First-principles data

Task: estimate the TASK result for a two-dimensional (2D) nanosheet of ordered InSe0.5S0.5 (Pmn21, orthorhombic) (layer count 3).
Answer: electron affinity 3.92 eV

Q: What does HSE06 give for the (100) surface of Ga3NAsSb (Imm2) (11.2 Å film)?
A: The electron affinity is 4.53 eV.

Q: What does r2SCAN give for a two-dimensional (2D) nanosheet of AgP2VS6 (remark: not the ground state; doubtful: the run may have ended in a false, metastable or unconverged electronic or spin state)?
A: The electron affinity is 5.86 eV.

Q: What does LDA give for a (100) slab of MgZn2S2Te (Imm2, orthorhombic) (6.0 Å thick film)?
A: The electron affinity is 3.64 eV.

Q: What does r²SCAN+SOC give for a (110) slab of SrGeF6 (strontium hexafluorogermanate) (Fm-3m, cubic) (11.9 Å thick film)?
A: The electron affinity is 2.72 eV.

Task: estimate the r2SCAN result for a (110) slab of ordered Ga0.5In0.5As (Pmc21, orthorhombic) (7.2 Å thick film).
Answer: electron affinity 3.89 eV

Q: What does mBEEF give for a (001) film of BiAlO3 (about 10 Å thick (on the ordered crystal's own axes))?
A: The electron affinity is 4.01 eV.

Q: What does r2SCAN give for a (010) slab of CsSnSb (C2/m, monoclinic) (8.9 Å thick film)?
A: The electron affinity is 3.11 eV.

Task: estimate the optB88-vdW result for the (100) surface of K5HBr4 (I4/mmm) (9.2 Å film).
Answer: electron affinity 1.16 eV

Task: estimate the PBEsol result for a (001) slab of KHgSe (C2/m, monoclinic) (21.7 Å thick film).
Answer: electron affinity 2.51 eV

Q: What does PBEsol give for a (010) slab of BeZn2S3 (Imm2, orthorhombic) (16.5 Å thick film)?
A: The electron affinity is 3.26 eV.

Q: What does r2SCAN give for a (110) slab of ordered Sn0.25Ge0.75 (Imm2, orthorhombic) (H-terminated 11.9 Å slab)?
A: The electron affinity is 3.80 eV.

Q: What does rVV10 give for a two-dimensional (2D) nanosheet of Tl2ZrBr6 (R-3, rhombohedral) (1 ML)?
A: The electron affinity is 4.19 eV.

Task: estimate the LDA result for a (010) slab of NaMoO3F (P21/m, monoclinic) (3.7 Å thick film).
Answer: electron affinity 4.55 eV

Task: estimate the r2SCAN result for a (100) slab of Fr2SnI4 (I4/mmm, tetragonal) (9.2 Å thick film).
Answer: electron affinity 3.36 eV

Task: estimate the HSE06 result for a two-dimensional (2D) nanosheet of MoSeTe.
Answer: electron affinity 3.72 eV